Computed values

adsorbed SiCl on Mo(110)
functional: rev-vdW-DF2
remark: some starts fell apart, so it may be short-lived
shortest bond from adsorbate Si to surface Mo: 2.45 Å
Si-Cl bond length within the adsorbate: 2.07 Å